Calculated properties

1. AlW2V2 [C2/m]: DFT (r2SCAN) C46 19.2 GPa